Calculated properties

Within r²SCAN+rVV10, a surface O atom (bonded to 3 Y; 0.5 Å below the surface's top heavy atom; one of 9 alike) of fluorinated bixbyite Y2O3(111) at a bridging F coverage of 3.1 nm⁻² is found to have a length of the shortest oxygen–yttrium bond of 2.20 Å and a longest O–Y bond length of 2.22 Å.